Simulation summary

Compound; Space group; System; Method; Remark; Result
hydroxylated monoclinic HfO₂(-111) with terminal and bridging OH coverages of 2.3 and 2.3 per nm², in which 0.8 OH per nm² have been replaced by Cl; -; reaction OH(surface) + 1/2 Cl2(g) → Cl(surface) + 1/2 O2(g) + 1/2 H2(g), in-plane supercell area: 1.31 nm2; RPBE//r²SCAN+rVV10; not checked against measurements; mean reaction energy (from zero up to this coverage) 1.21 eV
Si-doped monoclinic HfO₂ (P21/c) with 3.12% of cation sites substituted; -; fully relaxed, single Hf₃₁SiO₆₄ SQS; LDA; not checked against measurements; energy relative to the polar Pca21 phase -48.8 meV per formula unit
aqueous half-reaction [Cu(CHO2)(H2O)5]⁺ + e⁻ ⇌ [Cu(CHO2)(H2O)3] + 2 H2O; -; ligand, in any protonation state: formate; ωB97M-V/SMD//B3LYP-D4 with 12 explicit outer waters; the method's mean absolute error on like measurements is 0.19 V; standard reduction potential vs SHE 0.17 V
wurtzite AlN; P63mc; Ge on Al's site next to interstitial N, in its lowest form at each charge; r2SCAN; not checked against measurements; "relaxation volume (charge +1, Fermi level at the valence band top) 12.1 Å³; relaxation volume (charge +1, Fermi level at the conduction band bottom) 18.8 Å³; slope of the formation energy with tensile biaxial strain in the (001) plane (charge +1, Fermi level at the valence band top) -223 meV/%; slope of the formation energy with tensile strain under uniaxial stress along [100] (charge +1, Fermi level at the valence band top, minimum over orientations) -112 meV/%; slope of the formation energy with tensile strain under uniaxial stress along [100] (charge +1, Fermi level at the valence band top, maximum over orientations) -15 meV/%"
cyclo-C(CH₂CH₃)CH₂CH₂CH₂CH adsorbed on Ru(10-11); -; -; RPBE//rev-vdW-DF2; the same calculation in rev-vdW-DF2 missed its lab check; "adsorption energy (negative if bound) 0.07 eV; formation energy (against CH4(g) and H2(g)) 6.86 eV"
*CH₂CH → *C₂H₂ + *H on C54-TiSi₂(111) (Si-terminated); -; -; optB88-vdW//rev-vdW-DF2; the same calculation in rev-vdW-DF2 missed its lab check; activation barrier from the adsorbed reactant 0.68 eV
4H-SiC; -; point defect Tiᵢ, 4H polytype, charge 0, spin 1, about Cs symmetry, nucleus: Ti with 6 C at 2.13 to 2.36 Å and 6 Si at 2.20 to 2.46 Å, part of the defect and with the most spin; DD-PBE0 on HSE06 geometries; "not checked against measurements; the ground state is unsure"; quadrupole coupling eQVzz/h of ⁴⁷Ti 17.1 MHz
amorphous InGaZnO4 of low density (5.53 g/cm³); -; "O atom (neighbours Ga at 1.82 Å (which has 4 O), In at 2.04 Å (5 O), In at 2.26 Å (4 O); 3.21 Å from the defect) at an O vacancy (charge 0; the missing O was bonded to 2 In and 1 Ga; nearest metals In at 1.9 Å, In at 2.0 Å, Ga at 2.9 Å, Zn at 3.9 Å and Zn at 4.0 Å)"; HSE06 ΔSCF on r²SCAN geometries; "not checked against measurements; a learned potential made the glass"; core-level O 1s binding-energy shift (relative to its element's mean in the defect-free film) -0.62 eV
In₂O₃ in the amorphous state; -; "In atom (bonded to 4 O; 3.03 Å from the defect) at interstitial H (charge -1; as H on metal; nearest metals In at 1.7 Å, In at 2.0 Å, In at 3.0 Å, In at 3.1 Å and In at 3.1 Å)"; r2SCAN; "not checked against measurements; a learned potential made the glass; usually not the lowest form at this charge; includes a lasting rearrangement of the glass; without the cell's charged background, about 0.2 eV higher per unit of positive charge; with the core hole its sign may differ"; "initial-state In 1s binding-energy shift (relative to its element's mean in the defect-free film) 0.28 eV; initial-state In 1s binding-energy shift (relative to the same atom without the defect) -0.05 eV"
zero-bias MIM junction of FE Hf₀.₅Zr₀.₅O₂(001) (Pca2_1) with Mo(110) on both sides; -; 8 cation planes thick, ordered alloy, bcc Mo strained to fit the film, single domain, polarization counted from cubic fluorite, with Si in place of all the outermost cations at its top interface, polarized away from the top interface; TASK on r²SCAN+rVV10 geometries; the same calculation in HSE06 missed its lab check; "electron barrier (interface that the polarization points away from) 1.77 eV; electron barrier (interface that the polarization points toward) 1.79 eV; hole barrier (interface that the polarization points away from) 3.61 eV; hole barrier (interface that the polarization points toward) 3.59 eV"
decomposition of surface-bound CH₃CH₂CH₂CH to surface-bound CH₃CH₂CH₂C and hydrogen adatom on Mo(110); -; -; harmonic transition-state theory on RPBE//rev-vdW-DF2; -; "log10 of the forward rate constant in s⁻¹ (200 °C) 12.4; log10 of the forward rate constant in s⁻¹ (300 °C) 12.7; log10 of the forward rate constant in s⁻¹ (400 °C) 12.9; log10 of the backward rate constant in s⁻¹ (300 °C, per site at unit coverages) 5.4"
EtSH adsorbed on hydroxylated anatase TiO2(001), with 4.7 terminal OH per nm²; -; adsorbed without dissociation, 0.78/nm²; RPA+rSE@PBEsol//r²SCAN+rVV10; "not checked against measurements; the real surface's reconstruction is left out"; adsorption energy (negative if bound) -0.76 eV
gaseous Ti(NH2)(NMe2)⁻; -; doublet, anion of: amido(dimethylamido)titanium; r²SCAN-D4//ωB97X-D3(BJ); -; electronic energy of the quartet relative to the doublet 0.24 eV
phosphosilicate glass with one P to eight Si (modelled as Si32P4O74); -; one H2O molecule, at one cell's bottleneck, in a ring of 9 Si, 2 P and 11 O atoms, centred 1.54 Å from the nearest atom of the undisturbed glass, closest contact H to O 1.61 Å; transition-state theory on r²SCAN+rVV10; "not checked against measurements; the glass is a bond-switching model; uncertain by an order of magnitude or more; a real film may be far more permeable"; "log10 of the permeability in mol/(m s Pa) (that cell's, dilute gas, 200 °C) -18.5; log10 of the permeability in mol/(m s Pa) (that cell's, dilute gas, 400 °C) -17.6; log10 of the permeability in mol/(m s Pa) (that cell's, dilute gas, 900 °C) -16.5"
bulk ZnO (P63mc) in which antimony occupies 2.78% of the zinc positions (impurity density 1.2×10²¹ cm⁻³); -; neutral dopants in a periodic supercell, lattice constants fixed at the undoped r2SCAN values, 3m site symmetry, without SOC; TASK on r²SCAN geometries; "not checked against measurements; another form is close in energy, and other methods may prefer it"; "shift on doping of the lowest level into which the valence band edge splits -0.474 eV; spectral weight of the lowest level into which the valence band edge splits 7 %; shift on doping of the second-lowest level into which the valence band edge splits 0.052 eV; spectral weight of the second-lowest level into which the valence band edge splits 80 %"
amorphous Ta₂O₅ surface bearing 4.7 OH groups per nm²; -; butylphosphonic acid adsorbed, 1.27 nm² supercell, gas pressure 10 Pa; transition-state theory on rev-vdW-DF2//r²SCAN+rVV10; "not checked against measurements; one patch of a glass that a learned potential made; the slab has a lower form"; log10 of the equilibrium fractional coverage by the intact molecule, ignoring reactions (250 °C) 0.0
reaction Ni(iPr-dad)2(g) + SiHCl3(g) + H2(g) → NiSi(s) + 2 CH3C(CH2)NH2(g) + 2 CH2CNH(g) + 3 C2H4(g) + 3 HCl(g); -; iPr-dad: 1,4-diisopropyl-1,4-diazabutadiene; ωB97M(2) with measured sublimation enthalpies and rev-vdW-DF2's formation energy of the solid; the same calculation in ωB97M-V missed its lab check; reaction enthalpy at 298 K 7.20 eV
diamond cubic Si; -; point defect Pd_Si, global-minimum configuration found for each charge state; HSE06; the spin is unsure; "change in formation energy at a hydrostatic volume change of -1.5% (charge 0) -23 meV; change in formation energy at a hydrostatic volume change of +1.5% (charge 0) 18 meV; change in formation energy at -2% biaxial strain in the (001) plane in the most favourable orientation (charge 0) -418 meV; change in formation energy at +2% biaxial strain in the (001) plane in the most favourable orientation (charge 0) -147 meV; change in formation energy at -1% strain under uniaxial stress along [110] in the most favourable orientation (charge 0) -92 meV; change in formation energy at +1% strain under uniaxial stress along [110] in the most favourable orientation (charge 0) -88 meV"
O₃ on fluorinated monoclinic ZrO₂(-111) with 18.0 F/nm²; -; adsorbed without dissociation, 0.75/nm²; r²SCAN+rVV10; the surface is metastable, as it has a lower form; "shortest bond from adsorbate O to surface Zr 2.63 Å; largest change in O-O bond length on adsorption 0.015 Å"
Si₂N₂O in the amorphous state; -; reaction Si-O + H2 → Si-H + H-O of one molecule with one Si-O bond, product structure, for one Si–O bond (1.63 Å, Si–O–Si angle 120°) chosen for a low-lying TS, with 3 O and 1 N around the attacked Si and 2 Si around the leaving O; r²SCAN+rVV10; "a learned potential made the glass; the attacked bond doesn't fully break"; "distance from the attacked Si to the leaving O 1.95 Å; distance from the attacked Si to the molecule's attacking H 1.48 Å; distance from the molecule's attacking H to the transferred H 2.26 Å; distance from the leaving O to the transferred H 0.99 Å"
WC; P-6m2; WC-type phase, under pure shear stress on (0001) along [1-100]; r2SCAN; -; lowest phonon frequency (over a small supercell's wavevectors without the translations, negative if imaginary, at 14% shear strain) 3.93 THz
the gas-phase dissociative electron attachment e⁻ + MoO(OMe) → Mo(OMe) + O⁻; -; -; B2GP-PLYP-D3(BJ)//ωB97X-D3(BJ); not checked against measurements; thermochemical threshold energy at 0 K 5.58 eV
ordered Hf₀.₅Zr₀.₅O₂; Pc; (Al_Hf–C_O) defect complex, ordered alloy, lowest-energy configuration for each charge state; DD-r²SCAN; not checked against measurements; "lowest principal value of the elastic dipole (positive if it expands the crystal) (charge +3, Fermi level at the valence band top) 1.2 eV; middle principal value of the elastic dipole (positive if it expands the crystal) (charge +3, Fermi level at the valence band top) 6.2 eV; highest principal value of the elastic dipole (positive if it expands the crystal) (charge +3, Fermi level at the valence band top) 10.0 eV"
Pca2₁ HfO₂ with 6.25% Ti on the cation sites; -; (001)-oriented film at -1% epitaxial strain, biaxial, one Hf₃₀Ti₂O₆₄ special quasirandom structure, uniform switching in which polar layers become spacers and vice versa; LDA; not checked against measurements; "switching barrier 80.7 meV per formula unit; energy of the reversed state relative to the start, with the dopants left in place 0.0 meV per formula unit; spontaneous polarization (half the charge switched along c) 60.5 μC/cm²"